Computed values

Lu2YAlO6 (I4/m); revPBE; electron band mass 0.37 m_e
LaBiAl2O6 (P42/mcm), -1% biaxial strain in the (001) plane; r2SCAN+D3(BJ); electron band mass 0.46 m_e
InAl2BN4 (Pm); rSCAN; electron band mass 0.28 m_e
strontium indium sulfide (Cccm), +3% shear strain between [010] and [100]; PW91; electron band mass 0.28 m_e
Sn3HfO8 (P2/m); PBE; electron band mass 0.24 m_e
HfSi2N4 (R3m); PBE; electron band mass 0.33 m_e
krieselite (Al2GeO4F2); PBEsol; electron band mass 0.43 m_e
Al3As2Sb (Cm), +2% biaxial strain in the (001) plane; LDA; electron band mass 0.35 m_e
ordered Mg0.25Zn0.75O (P3m1), -0.75% biaxial strain in the (10-10) plane; vdW-DF-C09; electron band mass 0.20 m_e
Mg3ZnO4 (P3m1); PBEsol; electron band mass 0.31 m_e
LaTiNO2 (Pmma), at 5 GPa; r²SCAN; electron band mass 0.49 m_e
hexagonal lithium iodide; GLLB-SC; electron band mass 0.36 m_e
Be3CaO4 (I-42m); r2SCAN+rVV10; electron band mass 0.51 m_e
InScZnO4 (R3m); LDA; electron band mass 0.27 m_e
ordered CuTa0.5Nb0.5O3 (R3), on the lattice of Na2TaNbO6; PBE (remark: doubtful); electron band mass 2.32 m_e
Ba3Sn2O7 (I4/mmm); LDA; electron band mass 0.35 m_e
Ga2AlN3 (P3m1), +2% biaxial strain in the (11-20) plane; PBEsol; electron band mass 0.20 m_e
Ge2In2O5 (P-3m1); r2SCAN+rVV10; electron band mass 0.20 m_e
cadmium metastannate (R32); PBE; electron band mass 0.15 m_e
BaPbHf2O6 (Amm2); PBE; electron band mass 0.97 m_e
zinc-blende cadmium sulphide, at 4 GPa; LDA+SOC; electron band mass 0.11 m_e [measured: CdS (P63mc) at ambient pressure: electron mass = 0.2 m_e (0 K)]
potassium pertechnetate (I41/a), at 3 GPa; mBJ; electron band mass 4.38 m_e
lithium metathiogermanate (Cc); LDA; electron band mass 0.99 m_e
Pb3HfZrTiO9 (P3m1), +2% biaxial strain in the (0001) plane; r²SCAN (remark: doubtful); electron band mass 0.76 m_e